Simulation summary

Crystal  Space group  Case  Theory  Remark  log₁₀ Dtr of Li (or upper bound) at 1200 K for a vacancy fraction of 2% on its sublattice (universal-potential MD) [cm²/s]
LiRhSiO4  #74  element: Li, temperature: 1200, vacancies: 2  PET-MAD, by classical dynamics  perhaps an upper limit  -5.55